LaPS (#62)
functional: HSE
theoretical energy band gap: 0.76 eV

NaAlTe2 (I-42d), (110) surface
functional: r²SCAN
remark: on (110), next to Al and Te
r²SCAN barrier height ΔE‡ for dissociating adsorbed H2: 1.03 eV
H2 dissociation barrier starting from the gas-phase molecule at the r2SCAN level: 0.956 eV
energy of dissociatively adsorbed H2 with adjacent fragments, using the r²SCAN functional: 0.33 eV
E_TS for H2 dissociation in r2SCAN: 0.96 eV